compound & space group & system & functional & result \\
\hline
TlHfSe$_2$Cl & P2$_1$/m & - & r²SCAN & atomic volume 28.9 A^3/atom \\
ZrAgAl & - & (001) thin film, film thickness ~11 Å, plane indexed on the ordered lattice & GGA-PBEsol & work function 4.01 eV \\